{"formula": "Sn2BeMgAs4", "sg": "I-4", "case": "interstitial Li (Li_i)", "xc": "a hydrogen-like model (on r2SCAN+rVV10's band mass)", "remark": "a hydrogen-like estimate", "EC − ED [eV]": 0.01, "depth of the defect's deepest level from the nearer band edge [eV]": 0.01}
{"formula": "beta-Al2TiO5", "sg": "Cmcm", "xc": "r2SCAN (on a learned potential's structures, which DFT didn't relax again where its forces were small, with any size correction from that potential's own relaxations)", "diffusion barrier of interstitial copper along the most favourable path [eV]": 1.256}
{"formula": "CaNi2P2", "sg": "I4/mmm", "case": "(001) surface, no spin", "xc": "r²SCAN", "workfunction [eV]": 2.49}
{"formula": "Sc4P3Te", "sg": "R-3m", "xc": "r2SCAN+rVV10", "cell volume per atom [Å³/atom]": 20.1}